crystal; symmetry; system; functional; result
La2Hf2Ta2N5; R3m; -; r²SCAN; "crystallographic density Dx 11.55 g/cm^3; energy above the convex hull of competing phases 61 meV atom⁻¹; cohesive energy 7.01 eV/atom; density of states at the Fermi level 0.36 per eV per atom"
orthorhombic LaGd2O3Cl3; Pmmn, no. 59; -; PBE; formation enthalpy -3.09 eV/atom
triclinic Ti7S12; P-1, no. 2; -; r²SCAN; volume per atom 18.6 Å³ per atom
hexagonal Sc2NiP2; P63/mmc, no. 194; -; r²SCAN; formation enthalpy -1.43 eV/atom
tetragonal U2O3(PO4)2; I4/mmm, no. 139; -; r²SCAN; "crystallographic density Dx 4.27 g/cm^3; energy above the convex hull of competing phases -69 meV atom⁻¹; cohesive energy 6.10 eV/atom"
cubic GdAuZn2; Fm-3m, no. 225; -; r²SCAN; "crystallographic density Dx 11.09 g/cm^3; energy above the convex hull of competing phases 111 meV atom⁻¹; cohesive energy 3.05 eV/atom; density of states at the Fermi level 0.26 per eV per atom"
Ag2TcI6; R-3; -; HSE06+D3; volume per atom 31.4 Å³ per atom
trigonal AsSeS; P3121, no. 152; -; r²SCAN with spin-orbit coupling; valley splitting energy at the top of the valence band with the r2SCAN meta-GGA 5 meV
orthorhombic LaTh2PS4; Pnma, no. 62; -; r²SCAN+rVV10; calculated energy band gap 0.88 eV
triclinic NaHP2O6; P-1, no. 2; -; PBE; formation enthalpy -1.99 eV/atom
Ruddlesden–Popper Ba3Sn2O7; -; -; HSE06; calculated energy band gap 3.54 eV
Lu2TiO5; C2/m; -; r²SCAN; volume per atom 12.3 Å³ per atom
Rb2LiAlF6; Fm-3m; -; HSE06; calculated minimum direct band gap 10.14 eV
SrNi3Pd2Si3; Cmcm; no spin; r²SCAN; volume per atom 15.2 Å³ per atom
KTlGe2I6; Fm-3m; -; r²SCAN; magnetization M 0.00 μB per atom
rhombohedral NaEu3O2F3; R3m, no. 160; -; PBE; formation enthalpy -3.00 eV/atom